DFT results

Calculations on H2O adsorbed on a full inhibitor layer of pivalic acid (bound by tBuCOOH + OH* → C5H9O2* + H2O; 3.3 per nm²) on amorphous HfO2 with 6.7 OH per nm² (1.19 nm² cell) with transition-state theory on HSE06-D3(BJ)//r²SCAN+rVV10 (remark: r2SCAN+rVV10 missed its lab check on layers' densities and losses; includes a rearrangement of the surface; one patch of a glass that a learned potential made) yield a Arrhenius activation energy of molecular desorption (250 °C) of 0.76 eV, a log10 of the rate constant of molecular desorption in s⁻¹ (150 °C) of 7.7, a log10 of the rate constant of molecular desorption in s⁻¹ (250 °C) of 9.4, a log10 of the rate constant of molecular desorption in s⁻¹ (350 °C) of 10.6 and a log10 of the rate constant of molecular desorption in s⁻¹ (450 °C) of 11.4.

Calculations on TiBr4 adsorbed on a full inhibitor layer of (dimethylamino)trimethylsilane (bound by SiMe3(NMe2) → SiC5H14N* + ½ H2; 1.9 per nm²), less one molecule per cell, on bare Ru(0001) (1.57 nm² cell) with transition-state theory on r²SCAN+rVV10 (remark: not checked against measurements; with estimated vibrations) yield a Arrhenius activation energy of molecular desorption (400 °C) of 4.35 eV, a log10 of the prefactor of molecular desorption in s⁻¹ (400 °C) of 17.5, a log10 of the rate constant of molecular desorption in s⁻¹ (250 °C) of -24.4, a log10 of the rate constant of molecular desorption in s⁻¹ (400 °C) of -15.0 and a log10 of the rate constant of molecular desorption in s⁻¹ (550 °C) of -9.1.

With transition-state theory on r²SCAN+rVV10, we obtain for RuO4 adsorbed on OH-terminated hexagonal La$_2$O$_3$(0001) at a coverage of 10.0 OH nm⁻² (cell footprint 1.20 nm²) (remark: not checked against measurements; an electron probably moves on adsorption; its electronic state is in doubt; the slab has a lower form; the surface has many forms, and lower ones may exist) a Arrhenius activation energy of molecular desorption (250 °C) of 0.95 eV, a log10 of the prefactor of molecular desorption in s⁻¹ (250 °C) of 16.2, a log10 of the rate constant of molecular desorption in s⁻¹ (150 °C) of 4.8, a log10 of the rate constant of molecular desorption in s⁻¹ (250 °C) of 7.0, a log10 of the rate constant of molecular desorption in s⁻¹ (350 °C) of 8.4 and a log10 of the rate constant of molecular desorption in s⁻¹ (450 °C) of 9.5.

With transition-state theory on ωB97M-V//r²SCAN+rVV10, we obtain for trimethylindium adsorbed on a full inhibitor layer of aniline (bound by aniline + OH* → C6H6N* + H2O; 4.5 per nm²) on amorphous Al2O3 with 7.2 OH per nm² (1.11 nm² cell) (remark: not checked against measurements; one patch of a glass that a learned potential made; the slab has a lower form; with estimated vibrations) a Arrhenius activation energy of molecular desorption (250 °C) of 0.43 eV, a log10 of the rate constant of molecular desorption in s⁻¹ (150 °C) of 11.2, a log10 of the rate constant of molecular desorption in s⁻¹ (250 °C) of 12.2 and a log10 of the rate constant of molecular desorption in s⁻¹ (350 °C) of 12.8.

Calculations on MoO2Cl2 adsorbed on a full inhibitor layer of (dimethylamino)trimethylsilane (bound by SiMe3(NMe2) → SiC3H9* + C2H6N*; 1.2 per nm²), less one molecule per cell, on O-precovered W(110) (θ = 0.5 ML, threefold hollows, 2×1 structure) (cell footprint 1.70 nm²) with transition-state theory on rev-vdW-DF2//r²SCAN+rVV10 (remark: not checked against measurements; with estimated vibrations) yield a Arrhenius activation energy of molecular desorption (400 °C) of 1.80 eV, a log10 of the rate constant of molecular desorption in s⁻¹ (250 °C) of 1.0, a log10 of the rate constant of molecular desorption in s⁻¹ (400 °C) of 4.8 and a log10 of the rate constant of molecular desorption in s⁻¹ (550 °C) of 7.3.

Calculations on dicarbonyl(cyclopentadienyl)cobalt adsorbed on a full inhibitor layer of acetic acid (bound by AcOH + OH* → C2H3O2* + H2O; 3.4 per nm²), less one molecule per cell, on amorphous SiO2 with 4.1 OH per nm² (1.45 nm² cell) with transition-state theory on HSE06-D3(BJ)//r²SCAN+rVV10 (remark: not checked against measurements; one patch of a glass that a learned potential made; the slab has a lower form; with estimated vibrations) yield a Arrhenius activation energy of molecular desorption (250 °C) of 0.56 eV, a log10 of the rate constant of molecular desorption in s⁻¹ (150 °C) of 10.5, a log10 of the rate constant of molecular desorption in s⁻¹ (250 °C) of 11.8 and a log10 of the rate constant of molecular desorption in s⁻¹ (350 °C) of 12.6.

Calculations on Mo(CO)6 adsorbed on a full inhibitor layer of pyrrole (bound by pyrrole → C4H4N* + ½ H2; 3.9 per nm²) on clean TiN(100) (cell footprint 1.78 nm²) with transition-state theory on optB88-vdW//r²SCAN+rVV10 (remark: not checked against measurements; the inhibitors move aside, over an unknown barrier; with estimated vibrations) yield a Arrhenius activation energy of molecular desorption (250 °C) of 0.71 eV, a log10 of the rate constant of molecular desorption in s⁻¹ (150 °C) of 10.4 and a log10 of the rate constant of molecular desorption in s⁻¹ (250 °C) of 12.0.

Calculations on MoCl5 adsorbed on a full inhibitor layer of butyltrihydroxysilane (bound by Si(nBu)(OH)3 → SiC4H11O3* + ½ H2; 5.2 per nm²), less one molecule per cell, on clean molybdenum (110) surface (cell footprint 1.54 nm²) with transition-state theory on optB88-vdW//r²SCAN+rVV10 (remark: not checked against measurements; each molecule is taken to wait as the bound ion; the adsorbed precursor is ionized, so this holds only at about one per cell; the reference layer relaxed to a lower form; with estimated vibrations) yield a Arrhenius activation energy of molecular desorption (400 °C) of 1.59 eV, a log10 of the rate constant of molecular desorption in s⁻¹ (250 °C) of 1.5, a log10 of the rate constant of molecular desorption in s⁻¹ (400 °C) of 4.9 and a log10 of the rate constant of molecular desorption in s⁻¹ (550 °C) of 7.1.

With transition-state theory on optB88-vdW//r²SCAN+rVV10, we obtain for H2 adsorbed on amorphous Ta$_2$O$_5$ with 4.7 OH per nm², carrying the product of O-H* + MoO$_2$Br$_2$ → O-MoO$_2$Br* + HBr (cell footprint 1.27 nm²) (remark: not checked against measurements; one patch of a glass that a learned potential made; the precursor's own reaction is doubtful; the reference surface relaxed to a lower form; the slab has a lower form) a Arrhenius activation energy of molecular desorption (250 °C) of 0.05 eV, a log10 of the rate constant of molecular desorption in s⁻¹ (150 °C) of 11.9, a log10 of the rate constant of molecular desorption in s⁻¹ (250 °C) of 12.0, a log10 of the rate constant of molecular desorption in s⁻¹ (350 °C) of 12.0 and a log10 of the rate constant of molecular desorption in s⁻¹ (450 °C) of 12.1.

With transition-state theory on HSE06-D3(BJ)//r²SCAN+rVV10, we obtain for MoO2Cl2 adsorbed on a full inhibitor layer of ethanol (bound by EtOH + OH* → C2H5O* + H2O; 3.4 per nm²) on amorphous MoO3 with 4.1 OH per nm² (a model of molybdenum's native oxide) (1.46 nm² cell) (remark: not checked against measurements; one patch of a glass that a learned potential made; with estimated vibrations) a Arrhenius activation energy of molecular desorption (400 °C) of 0.81 eV, a log10 of the rate constant of molecular desorption in s⁻¹ (250 °C) of 10.3, a log10 of the rate constant of molecular desorption in s⁻¹ (400 °C) of 12.1 and a log10 of the rate constant of molecular desorption in s⁻¹ (550 °C) of 13.1.

With transition-state theory on r²SCAN+rVV10, we obtain for HfCl4 adsorbed on a full inhibitor layer of pyridine (bound by pyridine → C5H4N* + ½ H2; 4.2 per nm²), less one molecule per cell, on clean platinum (111) surface (cell footprint 1.67 nm²) (remark: not checked against measurements; it binds more strongly between the inhibitors; rates may be too high at low temperature; with estimated vibrations) a Arrhenius activation energy of molecular desorption (250 °C) of 0.85 eV, a log10 of the prefactor of molecular desorption in s⁻¹ (250 °C) of 17.2, a log10 of the rate constant of molecular desorption in s⁻¹ (150 °C) of 7.0, a log10 of the rate constant of molecular desorption in s⁻¹ (250 °C) of 9.0 and a log10 of the rate constant of molecular desorption in s⁻¹ (350 °C) of 10.3.

Calculations on tetrakis(dimethylamido)hafnium adsorbed on a full inhibitor layer of aniline (bound by aniline → C6H6N* + ½ H2; 3.9 per nm²) on bare cubic TaN(100), distorted (cell footprint 1.54 nm²) with transition-state theory on r²SCAN+rVV10 (remark: not checked against measurements; its electronic state is in doubt; the ideal slab's distortion is peculiar to this cell; with estimated vibrations) yield a Arrhenius activation energy of molecular desorption (250 °C) of 0.71 eV, a log10 of the prefactor of molecular desorption in s⁻¹ (250 °C) of 19.1, a log10 of the rate constant of molecular desorption in s⁻¹ (150 °C) of 10.6 and a log10 of the rate constant of molecular desorption in s⁻¹ (250 °C) of 12.3.

With transition-state theory on optB88-vdW//r²SCAN+rVV10, we obtain for H2 adsorbed on Cu$_2$O(100), 5.6 bridging OH per nm², as native-oxide model for Cu, with O-MoOCl$_3$* from MoOCl$_4$ + O-H* → O-MoOCl$_3$* + HCl (cell footprint 1.43 nm²) (remark: not checked against measurements; the precursor's own reaction is doubtful) a Arrhenius activation energy of molecular desorption (250 °C) of 0.03 eV, a log10 of the rate constant of molecular desorption in s⁻¹ (150 °C) of 12.0, a log10 of the rate constant of molecular desorption in s⁻¹ (250 °C) of 12.0, a log10 of the rate constant of molecular desorption in s⁻¹ (350 °C) of 12.1 and a log10 of the rate constant of molecular desorption in s⁻¹ (450 °C) of 12.1.

Calculations on (1-ethyl-1,4-cyclohexadiene)(ethylbenzene)ruthenium adsorbed on clean TiSi$_2$(001) with the C54 structure (cell footprint 1.57 nm²) with transition-state theory on optB88-vdW//r²SCAN+rVV10 (remark: not checked against measurements; the adsorbed molecule has a nearly broken bond; the slab has a lower form) yield a Arrhenius activation energy of molecular desorption (250 °C) of 3.33 eV, a log10 of the rate constant of molecular desorption in s⁻¹ (150 °C) of -21.8, a log10 of the rate constant of molecular desorption in s⁻¹ (250 °C) of -14.2, a log10 of the rate constant of molecular desorption in s⁻¹ (350 °C) of -9.0 and a log10 of the rate constant of molecular desorption in s⁻¹ (450 °C) of -5.3.

Calculations on tricarbonyl(2,3-dimethylbutadiene)ruthenium adsorbed on amorphous Si3N4 with 4.3 F and 4.3 NH per nm² (1.16 nm² cell) with transition-state theory on rev-vdW-DF2//r²SCAN+rVV10 (remark: not checked against measurements; one patch of a glass that a learned potential made; the slab has a lower form) yield a Arrhenius activation energy of molecular desorption (250 °C) of 0.58 eV, a log10 of the rate constant of molecular desorption in s⁻¹ (150 °C) of 11.0 and a log10 of the rate constant of molecular desorption in s⁻¹ (250 °C) of 12.4.

With transition-state theory on HSE06-D3(BJ)//r²SCAN+rVV10, we obtain for tetrakis(dimethylamido)hafnium adsorbed on a full inhibitor layer of (dimethylamino)trimethylsilane (bound by SiMe3(NMe2) + H* → SiC3H9* + C2H7N; 2.5 per nm²), less one molecule per cell, on amorphous Si2N2O with 1.7 NH2, 3.4 OH and 3.4 NH per nm² (1.18 nm² cell) (remark: not checked against measurements; one patch of a glass that a learned potential made; the slab has a lower form; with estimated vibrations) a Arrhenius activation energy of molecular desorption (250 °C) of 0.81 eV, a log10 of the rate constant of molecular desorption in s⁻¹ (150 °C) of 9.4, a log10 of the rate constant of molecular desorption in s⁻¹ (250 °C) of 11.3 and a log10 of the rate constant of molecular desorption in s⁻¹ (350 °C) of 12.5.

With transition-state theory on optB88-vdW//r²SCAN+rVV10, we obtain for aniline adsorbed on bare CoSi2(111), ending in a Si-Co-Si trilayer (1.10 nm² cell) (remark: not checked against measurements) a Arrhenius activation energy of molecular desorption (250 °C) of 0.95 eV, a log10 of the rate constant of molecular desorption in s⁻¹ (150 °C) of 6.5, a log10 of the rate constant of molecular desorption in s⁻¹ (250 °C) of 8.7, a log10 of the rate constant of molecular desorption in s⁻¹ (350 °C) of 10.2 and a log10 of the rate constant of molecular desorption in s⁻¹ (450 °C) of 11.2.

Calculations on Mo(CO)6 adsorbed on hydroxylated wurtzite ZnO(0001), with 5.6 bridging OH per nm² (1.08 nm² cell) with transition-state theory on HSE06-D3(BJ)//r²SCAN+rVV10 (remark: not checked against measurements; the polar slab has an unscreened field) yield a Arrhenius activation energy of molecular desorption (250 °C) of 0.51 eV, a log10 of the rate constant of molecular desorption in s⁻¹ (150 °C) of 10.8, a log10 of the rate constant of molecular desorption in s⁻¹ (250 °C) of 12.0 and a log10 of the rate constant of molecular desorption in s⁻¹ (350 °C) of 12.7.

With transition-state theory on rev-vdW-DF2//r²SCAN+rVV10, we obtain for MoO2Cl2 adsorbed on a full inhibitor layer of aniline (bound by aniline → C6H6N* + H*; 2.7 per nm²) on bare NiSi(010), in the setting Pnma, whose b is the shortest axis (1.13 nm² cell) (remark: not checked against measurements; the slab has a lower form; with estimated vibrations) a Arrhenius activation energy of molecular desorption (400 °C) of 2.43 eV, a log10 of the rate constant of molecular desorption in s⁻¹ (250 °C) of -5.2, a log10 of the rate constant of molecular desorption in s⁻¹ (400 °C) of 0.1 and a log10 of the rate constant of molecular desorption in s⁻¹ (550 °C) of 3.4.

Calculations on MoO2Cl2 adsorbed on a full inhibitor layer of acetylacetone (enol) (bound by Hacac + OH* → C5H7O2* + H2O; 2.8 per nm²) on wz-CoO(0001) with 5.7 bridging OH nm⁻², as a model of the native oxide on cobalt (cell footprint 1.40 nm²) with transition-state theory on r²SCAN+rVV10 (remark: not checked against measurements; with estimated vibrations) yield a Arrhenius activation energy of molecular desorption (400 °C) of 2.47 eV, a log10 of the prefactor of molecular desorption in s⁻¹ (400 °C) of 17.7, a log10 of the rate constant of molecular desorption in s⁻¹ (250 °C) of -6.1, a log10 of the rate constant of molecular desorption in s⁻¹ (400 °C) of -0.8 and a log10 of the rate constant of molecular desorption in s⁻¹ (550 °C) of 2.6.